Computed values

## polar orthorhombic (Pca21) HfO2 with Lu on 12.5% of the cation sites and Ta on 12.5% of the cation sites, stress-free, one quasi-random Hf24Lu4Ta4O64 cell, uniform polarization reversal through the tetragonal structure
r2SCAN+rVV10 results
mean anion shift relative to the cation sublattice: 0.573 Å
effective charge per anion over the polarisation reversal path: -1.96 e

## Gd/Ta co-substituted Pca2₁ ZrO2 (Gd on 3.12% of cation sites, Ta on 3.12% of cation sites), zero stress, single Zr30GdTaO64 SQS, homogeneous polarization switching via the tetragonal phase
r2SCAN+rVV10 results
mean anion shift relative to the cation sublattice: 0.575 Å
effective charge per anion over the polarisation reversal path: -1.97 e

## polar orthorhombic (Pca21) HfO2 with Gd on 6.25% of the cation sites, Ti on 3.12% of the cation sites and compensating vacancies on 1.56% of the O sites, stress-free, one quasi-random Hf29Gd2TiO63 cell, uniform polarization reversal with oxygen crossing the cation planes, through Pbcm
r2SCAN+rVV10 results
mean anion shift relative to the cation sublattice: 0.709 Å
effective charge per anion over the polarisation reversal path: -2.04 e

## Pca2₁ Hf0.5Zr0.5O2 with 3.12% C on the cation sites, 0 GPa, one Zr16Hf15CO64 quasirandom supercell, spatially uniform +P to −P switching, cross-plane oxygen motion through Pbcm
r2SCAN+rVV10 results
mean anion shift relative to the cation sublattice: 0.720 Å
effective charge per anion over the polarisation reversal path: -2.02 e

## orthorhombic ZrO2 (Pca21, No. 29) with 6.25% of its cations replaced by Y, one (001) cation plane being filled before the adjacent one is started, and 1.56% of its O sites left vacant to balance the charge, Zr30Y2O63 cell, zero applied stress, homogeneous P reversal with polar → spacer and spacer → polar layer transformation
r2SCAN+rVV10 results
mean anion shift relative to the cation sublattice: 0.496 Å
effective charge per anion over the polarisation reversal path: -1.98 e

## Sc-doped polar orthorhombic Hf0.5Zr0.5O2 (Pca2₁) with Sc on 6.25% of cation sites and charge-compensating vacancies on 1.56% of O sites, (111) thin film, in-plane biaxial strain -1%, one Hf15Zr15Sc2O63 quasirandom supercell, homogeneous ferroelectric switching along the polar/spacer layer-exchange path
r2SCAN+rVV10 results
mean anion shift relative to the cation sublattice: 0.564 Å
effective charge per anion over the polarisation reversal path: -1.96 e

## Pca2₁ ZrO2 with 6.25% Ge on the cation sites, zero stress, single Zr30Ge2O64 SQS, homogeneous polarization switching via the tetragonal phase
r2SCAN+rVV10 results
mean anion shift relative to the cation sublattice: 0.474 Å
effective charge per anion over the polarisation reversal path: -1.94 e

## Pca21-phase Hf0.5Zr0.5O2 with germanium on 6.25% of its cation sites and charge-uncompensated vacancies on 3.12% of its O sites, at zero stress, one Hf15Zr15Ge2O62 SQS realization, spatially uniform switching, roles of polar and spacer layers exchanged
r2SCAN+rVV10 results
mean anion shift relative to the cation sublattice: 0.486 Å
effective charge per anion over the polarisation reversal path: -1.94 e

## polar orthorhombic (Pca21) Hf0.5Zr0.5O2 with Si on 6.25% of the cation sites, (111) film at -2% biaxial strain, one quasi-random Hf15Zr15Si2O64 cell, uniform polarization reversal with the polar and spacer layers swapping roles
r2SCAN+rVV10 results
mean anion shift relative to the cation sublattice: 0.435 Å
effective charge per anion over the polarisation reversal path: -1.93 e

## Ca-doped polar orthorhombic ZrO2 (Pca2₁) with Ca on 3.12% of cation sites and charge-compensating vacancies on 1.56% of O sites, (001) thin film, in-plane biaxial strain -3%, one Zr31CaO63 quasirandom supercell, homogeneous ferroelectric switching along the polar/spacer layer-exchange path
r2SCAN+rVV10 results
mean anion shift relative to the cation sublattice: 0.579 Å
effective charge per anion over the polarisation reversal path: -2.08 e

## Zn/Hf co-substituted wurtzite GaN with cation-site fractions of 8.33% Zn and 8.33% Hf, unstressed, one Ga40Zn4Hf4N48 SQS, uniform polarity inversion across the flat-layer hexagonal state
r2SCAN+rVV10 results
mean anion shift relative to the cation sublattice: 1.244 Å
effective charge per anion over the polarisation reversal path: -2.98 e

## Al-doped polar orthorhombic ZrO2 (Pca2₁) with Al on 6.25% of cation sites and charge-compensating vacancies on 1.56% of O sites, (001) film with εxx = εyy = +1% in the film plane, one Zr30Al2O63 SQS supercell, homogeneous reversal via space group Pbcm, O atoms traversing the cation planes
r2SCAN+rVV10 results
mean anion shift relative to the cation sublattice: 0.796 Å
effective charge per anion over the polarisation reversal path: -2.03 e

## polar orthorhombic (Pca21) ZrO2 with Ge on 6.25% of the cation sites and uncompensated vacancies on 3.12% of the O sites, stress-free, one quasi-random Zr30Ge2O62 cell, uniform polarization reversal with the polar and spacer layers swapping roles
r2SCAN+rVV10 results
mean anion shift relative to the cation sublattice: 0.480 Å
effective charge per anion over the polarisation reversal path: -1.95 e

## Mg/Si co-substituted wurtzite AlN with cation-site fractions of 16.7% Mg and 16.7% Si, unstressed, one Al32Mg8Si8N48 SQS, uniform polarity inversion across the flat-layer hexagonal state
r2SCAN+rVV10 results
mean anion shift relative to the cation sublattice: 1.177 Å
effective charge per anion over the polarisation reversal path: -2.99 e

## wurtzite GaN with Mg on 25% of the cation sites and Ta on 12.5% of the cation sites, stress-free, one quasi-random Ga30Mg12Ta6N48 cell, uniform polarization reversal through the layered hexagonal structure
r2SCAN+rVV10 results
mean anion shift relative to the cation sublattice: 1.245 Å
effective charge per anion over the polarisation reversal path: -3.02 e

## orthorhombic ZrO2 (Pca21, No. 29) with 6.25% of its cations replaced by La, one (001) cation plane being filled before the adjacent one is started, and 1.56% of its O sites left vacant to balance the charge, tetragonal-phase-mediated homogeneous ferroelectric switching, Zr30La2O63 supercell, zero external stress
r2SCAN+rVV10 results
mean anion shift relative to the cation sublattice: 0.566 Å
effective charge per anion over the polarisation reversal path: -1.97 e

## Ni-doped polar orthorhombic ZrO2 (Pca2₁) with Ni on 3.12% of cation sites and charge-compensating vacancies on 1.56% of O sites, zero stress, single Zr31NiO63 SQS, homogeneous polarization switching via the tetragonal phase
r2SCAN+rVV10 results
mean anion shift relative to the cation sublattice: 0.539 Å
effective charge per anion over the polarisation reversal path: -1.97 e

## Ca/Nb co-substituted Pca2₁ Hf0.5Zr0.5O2 (Ca on 6.25% of cation sites, Nb on 12.5% of cation sites), zero stress, single Hf13Zr13Nb4Ca2O64 SQS, homogeneous polarization switching via the tetragonal phase
r2SCAN+rVV10 results
remark: the tetragonal structure is no minimum here, so the path may pass by others
mean anion shift relative to the cation sublattice: 0.572 Å
effective charge per anion over the polarisation reversal path: -1.96 e

## polar Pca2₁ phase of Hf0.5Zr0.5O2 with 12.5 cat.% Al and F on 6.25% of anion sites, 0 GPa, one Hf14Zr14Al4O60F4 quasirandom supercell, spatially uniform +P to −P switching, cross-plane oxygen motion through Pbcm
r2SCAN+rVV10 results
remark: a more distorted form of the stress-free polar phase is lower
mean anion shift relative to the cation sublattice: 0.877 Å
effective charge per anion over the polarisation reversal path: -1.91 e

## polar orthorhombic (Pca21) HfO2 with Co on 6.25% of the cation sites and compensating vacancies on 3.12% of the O sites, stress-free, one quasi-random Hf30Co2O62 cell, uniform polarization reversal through the tetragonal structure
r2SCAN+rVV10 results
mean anion shift relative to the cation sublattice: 0.509 Å
effective charge per anion over the polarisation reversal path: -1.94 e

## Pca2₁ Hf0.5Zr0.5O2 with 6.25% Ti on the cation sites, (111) layer under equibiaxial strain of +2%, one Hf15Zr15Ti2O64 special quasi-random cell, domain-wall-free polarization reversal through the tetragonal phase
r2SCAN+rVV10 results
mean anion shift relative to the cation sublattice: 0.502 Å
effective charge per anion over the polarisation reversal path: -1.94 e

## polar orthorhombic (Pca21) HfO2 with Al on 12.5% of the cation sites and Ta on 12.5% of the cation sites, stress-free, one quasi-random Hf24Al4Ta4O64 cell, uniform polarization reversal with the polar and spacer layers swapping roles
r2SCAN+rVV10 results
mean anion shift relative to the cation sublattice: 0.393 Å
effective charge per anion over the polarisation reversal path: -1.90 e

## polar orthorhombic (Pca21) ZrO2 with Al on 6.25% of the cation sites, compensating vacancies on 1.56% of the O sites and uncompensated vacancies on 3.12% of the O sites, stress-free, one quasi-random Zr30Al2O61 cell, uniform polarization reversal through the tetragonal structure
r2SCAN+rVV10 results
mean anion shift relative to the cation sublattice: 0.499 Å
effective charge per anion over the polarisation reversal path: -2.13 e

## Sr-doped polar orthorhombic Hf0.5Zr0.5O2 (Pca2₁) with Sr on 6.25% of cation sites and charge-compensating vacancies on 3.12% of O sites, at zero stress, one Hf15Zr15Sr2O62 SQS realization, spatially uniform switching, roles of polar and spacer layers exchanged
r2SCAN+rVV10 results
mean anion shift relative to the cation sublattice: 0.471 Å
effective charge per anion over the polarisation reversal path: -1.98 e

## Mg-doped polar orthorhombic ZrO2 (Pca2₁) with Mg on 9.38% of cation sites and charge-compensating vacancies on 4.69% of O sites, zero stress, single Zr29Mg3O61 SQS, homogeneous polarization switching via the tetragonal phase
r2SCAN+rVV10 results
remark: a more distorted form of the stress-free polar phase is lower
mean anion shift relative to the cation sublattice: 0.431 Å
effective charge per anion over the polarisation reversal path: -2.01 e

## Fe-doped polar orthorhombic HfO2 (Pca2₁) with Fe on 6.25% of cation sites and charge-compensating vacancies on 1.56% of O sites, 0 GPa, one Hf30Fe2O63 quasirandom supercell, spatially uniform +P to −P switching, cross-plane oxygen motion through Pbcm
r2SCAN+rVV10 results
mean anion shift relative to the cation sublattice: 0.706 Å
effective charge per anion over the polarisation reversal path: -2.03 e

## Al/Ta co-substituted Pca2₁ Hf0.5Zr0.5O2 (Al on 6.25% of cation sites, Ta on 6.25% of cation sites), 0 GPa, one Hf14Zr14Al2Ta2O64 quasirandom supercell, spatially uniform +P to −P switching, cross-plane oxygen motion through Pbcm
r2SCAN+rVV10 results
mean anion shift relative to the cation sublattice: 0.755 Å
effective charge per anion over the polarisation reversal path: -2.03 e

## Pca2₁ Hf0.5Zr0.5O2 with 6.25% Ce on the cation sites, (001) thin film, in-plane biaxial strain -1%, one Hf15Zr15Ce2O64 quasirandom supercell, homogeneous ferroelectric switching along the polar/spacer layer-exchange path
r2SCAN+rVV10 results
mean anion shift relative to the cation sublattice: 0.572 Å
effective charge per anion over the polarisation reversal path: -1.99 e

## Y/Nb co-substituted Pca2₁ ZrO2 (Y on 3.12% of cation sites, Nb on 3.12% of cation sites), at zero stress, one Zr30YNbO64 SQS realization, spatially uniform switching, roles of polar and spacer layers exchanged
r2SCAN+rVV10 results
mean anion shift relative to the cation sublattice: 0.573 Å
effective charge per anion over the polarisation reversal path: -1.97 e

## In/Ta co-substituted Pca2₁ HfO2 (In on 3.12% of cation sites, Ta on 3.12% of cation sites), 0 GPa, one Hf30InTaO64 quasirandom supercell, spatially uniform +P to −P switching, cross-plane oxygen motion through Pbcm
r2SCAN+rVV10 results
mean anion shift relative to the cation sublattice: 0.690 Å
effective charge per anion over the polarisation reversal path: -2.04 e

## polar orthorhombic (Pca21) HfO2 with Ce on 6.25% of the cation sites, (111) film at +3% biaxial strain, one quasi-random Hf30Ce2O64 cell, uniform polarization reversal with the polar and spacer layers swapping roles
r2SCAN+rVV10 results
mean anion shift relative to the cation sublattice: 0.484 Å
effective charge per anion over the polarisation reversal path: -1.91 e

## wurtzite Al0.75Sc0.25N containing 16.7 at.% lanthanum relative to total cations, -1% biaxially strained (0001) film, disorder represented by a single Al28Sc12La8N48 SQS, concerted polarization flip through the flat-layered hexagonal structure
r2SCAN+rVV10 results
mean anion shift relative to the cation sublattice: 1.174 Å
effective charge per anion over the polarisation reversal path: -2.94 e